{"compound": "Hf₂CB", "space_group": "No. 141", "method": "r²SCAN", "density of states N(E) averaged over approximately EF ± 0.2 eV [states/eV per atom]": 0.313}